Ta12Cr [R-3m] by r²SCAN -> ρλ along the worst axis 26.1 ×10⁻¹⁶ Ω m²
CsCuVCl6 [C2] by r2SCAN+U+rVV10 -> μ_0M_s 0.044 T
Co4TeO8 [P-1] by r2SCAN+U -> average Bader charge of Co 1.48 e, average Bader charge of Te 3.32 e, average Bader charge of O -1.15 e
C24H14F12N4O8Rh2 [P-1] by HSE06 -> theoretical minimum direct band gap 1.46 eV, theoretical electronic band gap Eg with SOC included 1.37 eV
PtSO4 (platinum(II) sulfate) [Ibam] by r2SCAN+rVV10 -> energy above hull (E_hull) 13 meV atom⁻¹, cohesive energy (E_coh) 4.43 eV/atom, mass density 6.53 g cm⁻³, formation energy with SOC -0.990 eV/atom
TaPd4Au3 [C2/m] by r²SCAN -> unscreened Drude ħω_p 3.72 eV, minimum unscreened plasma energy over polarizations 3.15 eV, lowest plasmon energy 21.28 eV, solar absorptivity of the opaque material 40 %, visible transmittance T_vis at a film thickness of 10 nm 14 %, energy width ΔE of the hyperbolic window 0.00 eV
TlAgSO4 [P6_3] by r²SCAN -> energy above hull (E_hull) 19 meV atom⁻¹, cohesive energy (E_coh) 3.92 eV/atom, mass density 5.67 g cm⁻³, formation energy with SOC -1.133 eV/atom
K2ZnNp3O12 [C2/m] by r2SCAN shifted to the HSE06 gap -> n(589 nm) at 9° from the a axis 2.00, principal refractive index at 589 nm (axis nearly normal to the ab plane) 2.08, refractive index n along [010] at λ = 589 nm 2.09
Nb3In [P4/mmm] by r²SCAN -> average Bader charge of Nb 0.26 e, average Bader charge of In -0.79 e
LaPt2Sn [P63/mmc] by r²SCAN -> R(450 nm) 39 %, R(550 nm) 33 %, R(633 nm) 49 %, R(650 nm) 51 %
ZnTa2O6 [P42/mnm] by r²SCAN -> mh* (ab plane) 1.9 m0, m*h,∥c 2.7 m0
GdBe2B4O8(BO3) [Pna2_1] by r²SCAN -> mean-field critical temperature 0.32 K, Curie–Weiss θ 0.32 K